Within r2SCAN+rVV10, for the best-conducting or the mean polarisation, In3SnO6 in R3 is found to have a photon energy for an interband contribution of 1 to the imaginary permittivity (light polarized along the best-conducting direction or polarization-averaged) of 4.92 eV and an energy ħω_pl of the lowest plasma resonance (highest-conductivity or mean polarisation) of 1.80 eV. Ag2AlO2 in No. 164 was studied in r2SCAN, for the best-conducting or the mean polarisation, where its photon energy for an interband contribution of 1 to the imaginary permittivity (light polarized along the best-conducting direction or polarization-averaged) equals 0.70 eV. Within r2SCAN, for the best-conducting or the mean polarisation, BaAuO2 in P4/mmm is found to have a photon energy for an interband contribution of 1 to the imaginary permittivity (light polarized along the best-conducting direction or polarization-averaged) of 2.22 eV and an energy ħω_pl of the lowest plasma resonance (highest-conductivity or mean polarisation) of 2.16 eV. Mg4N3O3Ti2 in No. 164 (wavelength: 555, thickness: 200) was studied in PBEsol, for the best-conducting or the mean polarisation, where its photon energy for an interband contribution of 1 to the imaginary permittivity (light polarized along the best-conducting direction or polarization-averaged) equals 0.89 eV. ReB in P-6m2 was studied in r2SCAN, for the best-conducting or the mean polarisation, where its photon energy for an interband contribution of 1 to the imaginary permittivity (light polarized along the best-conducting direction or polarization-averaged) equals 0.44 eV. LaO4Sr3 in No. 221 was studied in r2SCAN, for the best-conducting or the mean polarisation, where its photon energy for an interband contribution of 1 to the imaginary permittivity (light polarized along the best-conducting direction or polarization-averaged) equals 0.79 eV and its energy ħω_pl of the lowest plasma resonance (highest-conductivity or mean polarisation) equals 1.80 eV. Hg2TeF5 in Fmm2 was studied in r2SCAN, for the best-conducting or the mean polarisation, where its photon energy for an interband contribution of 1 to the imaginary permittivity (light polarized along the best-conducting direction or polarization-averaged) equals 5.07 eV and its energy ħω_pl of the lowest plasma resonance (highest-conductivity or mean polarisation) equals 3.20 eV. Within r2SCAN, for the best-conducting or the mean polarisation, Ag2BaO4Sr in No. 123 is found to have a photon energy for an interband contribution of 1 to the imaginary permittivity (light polarized along the best-conducting direction or polarization-averaged) of 1.80 eV and an energy ħω_pl of the lowest plasma resonance (highest-conductivity or mean polarisation) of 2.38 eV. N5Ta4 in No. 87 was studied in r2SCAN, for the best-conducting or the mean polarisation, where its photon energy for an interband contribution of 1 to the imaginary permittivity (light polarized along the best-conducting direction or polarization-averaged) equals 0.80 eV and its energy ħω_pl of the lowest plasma resonance (highest-conductivity or mean polarisation) equals 3.05 eV. Sm3Cu2O6 in I4/mmm was studied in r2SCAN, for the best-conducting or the mean polarisation, where its photon energy for an interband contribution of 1 to the imaginary permittivity (light polarized along the best-conducting direction or polarization-averaged) equals 2.37 eV and its energy ħω_pl of the lowest plasma resonance (highest-conductivity or mean polarisation) equals 1.54 eV. K2HfTe2Cl in P63/mmc was studied in r2SCAN+rVV10, for the best-conducting or the mean polarisation, where its photon energy for an interband contribution of 1 to the imaginary permittivity (light polarized along the best-conducting direction or polarization-averaged) equals 0.84 eV. Within r2SCAN, for the best-conducting or the mean polarisation, Ga2O4V in No. 74 (wavelength: 633, thickness: 10) is found to have a photon energy for an interband contribution of 1 to the imaginary permittivity (light polarized along the best-conducting direction or polarization-averaged) of 0.37 eV.